Calculated properties

1. GeSi₅C₆ (P4̄m2): r2SCAN B0 221 GPa
2. BiNiAu₆ (P4/mmm): PET-OMat-S (machine-learned potential) B0 110 GPa
3. SnCoIrMn (F4̄3m): PET-OMat-S (machine-learned potential) B0 177 GPa
4. Ni₃CoFe (R3m): MEAM (force field) B0 197 GPa
5. Co₃CrSc₂ (R3̄m): SevenNet-l3i5 (machine-learned potential) B0 137 GPa
6. PtNiSi₄ (P2₁2₁2), using the NiPtGe₄ cell parameters: MACE-MPA-0 (machine-learned potential) B0 82 GPa
7. GaFe₃N (Cmcm): PBEsol B0 216 GPa
8. AuCs₅O₂S (P4/mmm): PBEsol B0 23 GPa
9. cubic nickel diphosphide: PBEsol B0 166 GPa
10. La₆C₂InSb (Fm3̄m): PBEsol B0 65 GPa
11. cubic monocalcium silicate perovskite: HISS B0 260 GPa [measured: bulk modulus 236 GPa (cubic perovskite, 300 K, isothermal, third-order Birch-Murnaghan fit, P-V equation of state)]
12. Al₅Ru₂Co₂Rh (P4/mmm): MACE-MPA-0 (machine-learned potential) B0 191 GPa
13. Sc5Co4Si (P4/mmm): HSE06 B0 86 GPa
14. Sr2NiO3I (P4/nmm): r2SCAN B0 35 GPa
15. BeHgZn2S4 (R3m): BEEF-vdW B0 64 GPa
16. CoRhMo₂ (P4/mmm): MACE-MPA-0 (machine-learned potential) B0 272 GPa
17. In₅BAs₄Sb₂ (P3m1): PBEsol B0 53 GPa
18. AlAgY (Pnma): r2SCAN B0 81 GPa
19. AlGaSc₂N₄ (I4̄): MACE-MPA-0 (machine-learned potential) B0 138 GPa
20. ordered Ga₀.₂Al₀.₈P (I4̄m2): PBEsol B0 87 GPa
21. InCuPdZr (F4̄3m), using the TiPdCuIn cell parameters: PET-OMat-S (machine-learned potential) B0 181 GPa
22. InAl₃Ru₂Ag (Amm2): PET-OMAD-S (machine-learned potential) B0 143 GPa
23. In₂CoSiO₆ (R3): CHGNet 0.3.0 (machine-learned potential) B0 105 GPa
24. Pt₂VLi (P4/mmm): PBEsol (remark: doubtful) B0 129 GPa